DFT results

formula	space group	observed	method	remark	enthalpy of formation [eV atom⁻¹]
tetragonal TaHf2Ge2	P4/mbm, #127	-	DFT-LDA	doubtful: it includes the strain energy of another functional's geometry	-0.71
LaPtSn2Si	I4mm	-	AM05	-	-0.74
monoclinic Al2Pd5	C2/c, #15	-	r2SCAN meta-GGA	-	-0.68
trigonal Al2SSe2	P-3m1, #164	-	TM	doubtful: it includes the strain energy of another functional's geometry	-0.87
trigonal Ga3Mn2	P-3m1, #164	-	DFT (PBEsol)	-	-0.10
cubic AlAgCuTa	F-43m, #216	-	r2SCAN meta-GGA	-	0.24
Rb3K2LiBi2	R-3m	-	DFT (PBEsol)	-	-0.39
orthorhombic Ti2P	Pnma, #62	-	PET-OMat-S (machine-learned potential)	-	-1.10
orthorhombic ordered Sc0.625Ga0.375N	Cmmm, #65	-	mBEEF	doubtful: it includes the strain energy of another functional's geometry	-1.28
tetragonal Ga3Au4MgCa2	P-4m2, #115	-	DFT (PBEsol)	-	-0.60
tetragonal cadmium sulfide (CdS)	P42/mnm, #136	CdS (P63mc): formation enthalpy -149 kJ/mol, or -0.772 eV/atom (298 K)	rVV10	doubtful: it includes the strain energy of another functional's geometry	-0.68
orthorhombic silver gallium selenide (AgGaSe2)	Ibam, #72	AgGaSe2 (I-42d): formation enthalpy -239.4 kJ/mol (298 K, EMF)	WC	doubtful: it includes the strain energy of another functional's geometry	-0.32